Calculations on Li2MnSiS4 in #82 with DFT-HSE06 yield a computed band gap of 3.86 eV.

With r2SCAN+rVV10, we obtain for Li2PtIn in #216 a computed band gap of 0.00 eV.

Calculations on In3AlSb4 in #215 with DFT-HSE06 yield a computed band gap of 0.85 eV.

With r2SCAN+rVV10, we obtain for Y3As2Te in Immm a computed band gap of 0.00 eV.